At the vdW-DF-cx level, InOBr in #59 shows a density of 5.38 g/cm³ and an energy above competing phases of 0 meV/atom.